{"formula": "face-centered cubic Pd", "case": "+1.6% biaxial strain in the (110) plane", "xc": "PET-OMat-S (machine-learned potential)", "energy relative to the unstrained cell [meV/atom]": 5.402, "mean in-plane stress, positive in tension [GPa]": 3.524}
{"formula": "SnSi4Ge2C", "sg": "Cm", "case": "-4.5% biaxial strain in the (001) plane, other dimensions held", "xc": "r2SCAN", "energy relative to the unstrained cell [meV/atom]": 53.94, "mean in-plane stress, positive in tension [GPa]": -11.08}